Simulation summary

anatase hafnia (space group #141)
functional: DFT (LDA)
calculated band gap: 4.41 eV
experiment: HfO2 (phase not stated): band gap = 5.68 eV (approximate value)

tetragonal ordered Mg$_{0.2}$Zn$_{0.8}$S$_{0.2}$Se$_{0.8}$ (space group #119), -2% [001] uniaxial strain
functional: DFT-r2SCAN
remark: without LO-TO splitting
highest zone-center phonon: 346 cm-1

Sc5FeTe6 (space group P-31m)
functional: DFT-PBEsol
formation energy: -1.00 eV/atom

trigonal ordered CdS$_{0.8}$Te$_{0.2}$ (space group #156)
functional: MACE-MPA-0 (machine-learned potential)
formation energy: -0.59 eV/atom